At the rev-vdW-DF2 level, the reaction Ir(MeCp)(cod)* + O* → Ir(MeCp)* + cyclo[CH(O)CH2CH2CHCHCH2CH2CH]* on Ir(211) (cod: 1,5-cyclooctadiene) (remark: a much lower path may exist) shows a stretched Ir-C bond length in the TS geometry (bond breaking) of 2.44 Å, a r(C···O) of the newly forming bond in the transition structure of 1.89 Å, a TS imaginary mode frequency with a frozen slab (absolute value) of 485 1/cm, a net Bader charge of the adsorbate at the transition state of -0.53 e and a zero-point energy correction to the forward activation energy of -0.09 eV.
According to rev-vdW-DF2, Ir(CH2CHCH2)2* + H* → Ir(CH2CHCH2)* + CH3CHCH2* on IrAl(110) (Al/Ir termination) (remark: the path may not begin at the reactant's pose) has a stretched Ir-C bond length in the TS geometry (bond breaking) of 2.41 Å, a r(C···H) of the newly forming bond in the transition structure of 1.39 Å, a TS imaginary mode frequency with a frozen slab (absolute value) of 763 1/cm, a net Bader charge of the adsorbate at the transition state of -0.83 e and a zero-point energy correction to the forward activation energy of 0.02 eV.
At the rev-vdW-DF2 level, the reaction Ir(CH2CHCH2)(CO)3* → Ir(CO)3* + CH2CHCH2* on Si-terminated IrSi(011) (axes b < a < c) shows a stretched Ir-C bond length in the TS geometry (bond breaking) of 2.99 Å, a TS imaginary mode frequency with a frozen slab (absolute value) of 43 1/cm, a net Bader charge of the adsorbate at the transition state of -1.38 e and a zero-point energy correction to the forward activation energy of -0.04 eV.